We ran r2SCAN+rVV10 shifted to the HSE06 gap on Eu1 N3 O9 [P21/c, monoclinic] and found that its long-wavelength refractive index is 1.73, its high-frequency dielectric constant ε∞ is 2.98, its index of refraction n for 589 nm light is 1.79, its long-wavelength birefringence is 0.168, its birefringence at 589 nm is 0.203 and its constringence is 10. We ran r2SCAN shifted to the HSE06 gap on F4 I1 Na1 [I4/mcm, tetragonal] and found that its long-wavelength refractive index is 1.66, its high-frequency dielectric constant ε∞ is 2.76, its index of refraction n for 589 nm light is 1.69, its long-wavelength birefringence is 0.162, its birefringence at 589 nm is 0.171 and its constringence is 31. We ran r2SCAN shifted to the HSE06 gap on Bi2 O5 Zn1 [Pbca, orthorhombic] and found that its long-wavelength refractive index is 2.40, its high-frequency dielectric constant ε∞ is 5.77, its index of refraction n for 589 nm light is 2.73, its long-wavelength birefringence is 0.053, its birefringence at 589 nm is 0.157 and its direct absorption edge (α = 1 μm⁻¹) is 1.83 eV. We ran r2SCAN shifted to the HSE06 gap on Ac2 Mn1 Np1 O8 [P-1, triclinic] and found that its long-wavelength refractive index is 2.15, its high-frequency dielectric constant ε∞ is 4.64, its index of refraction n for 589 nm light is 2.26, its long-wavelength birefringence is 0.238, its birefringence at 589 nm is 0.265 and its direct absorption edge (α = 1 μm⁻¹) is 2.45 eV. When C13H14ClN [P21, monoclinic] is calculated with r2SCAN+rVV10 shifted to the HSE06 gap, the long-wavelength refractive index is 1.79, the high-frequency dielectric constant ε∞ is 3.22, the index of refraction n for 589 nm light is 1.86, the long-wavelength birefringence is 0.148, the birefringence at 589 nm is 0.178 and the constringence is 16. We ran r2SCAN+rVV10 shifted to the HSE06 gap on Ag2Ti2P2S11 [Pnma] and found that its long-wavelength refractive index is 2.69, its high-frequency dielectric constant ε∞ is 7.22, its index of refraction n for 589 nm light is 3.01, its long-wavelength birefringence is 0.120, its birefringence at 589 nm is 0.274 and its direct absorption edge (α = 1 μm⁻¹) is 2.21 eV. We ran r2SCAN+U shifted to the HSE06 gap on Co1 Cs2 Np1 O6 [I4/mmm, tetragonal] and found that its long-wavelength refractive index is 2.25, its high-frequency dielectric constant ε∞ is 5.05, its index of refraction n for 589 nm light is 2.49, its long-wavelength birefringence is 0.439, its birefringence at 589 nm is 0.702 and its direct absorption edge (α = 1 μm⁻¹) is 2.66 eV. We ran r2SCAN shifted to the HSE06 gap on Ag1 Cu2 F8 Ru1 [P-1, triclinic] and found that its long-wavelength refractive index is 2.15, its high-frequency dielectric constant ε∞ is 4.63, its index of refraction n for 589 nm light is 3.51, its long-wavelength birefringence is 0.612, its birefringence at 589 nm is 2.447 and its direct absorption edge (α = 1 μm⁻¹) is 2.06 eV. We ran r2SCAN+U shifted to the HSE06 gap on Cr1 O4 Ti1 [C2/m, monoclinic] and found that its long-wavelength refractive index is 2.41, its high-frequency dielectric constant ε∞ is 5.83, its index of refraction n for 589 nm light is 2.78, its long-wavelength birefringence is 0.345, its birefringence at 589 nm is 0.580 and its direct absorption edge (α = 1 μm⁻¹) is 2.24 eV. We ran r2SCAN+U shifted to the HSE06 gap on Fe5O8 [C2/m] and found that its long-wavelength refractive index is 2.41, its high-frequency dielectric constant ε∞ is 5.80, its index of refraction n for 589 nm light is 2.64, its long-wavelength birefringence is 0.190, its birefringence at 589 nm is 0.414 and its direct absorption edge (α = 1 μm⁻¹) is 1.79 eV. We ran r2SCAN+rVV10 shifted to the HSE06 gap on O6 S1 Sb2 [P21212, orthorhombic] and found that its long-wavelength refractive index is 1.91, its high-frequency dielectric constant ε∞ is 3.65, its index of refraction n for 589 nm light is 1.95, its long-wavelength birefringence is 0.062, its birefringence at 589 nm is 0.071 and its constringence is 31. We ran r2SCAN+U+rVV10 shifted to the HSE06 gap on Cl6 K1 Ti1 V1 [C2/c, monoclinic] and found that its long-wavelength refractive index is 1.76, its high-frequency dielectric constant ε∞ is 3.11, its index of refraction n for 589 nm light is 1.85, its long-wavelength birefringence is 0.058, its birefringence at 589 nm is 0.162 and its direct absorption edge (α = 1 μm⁻¹) is 2.33 eV.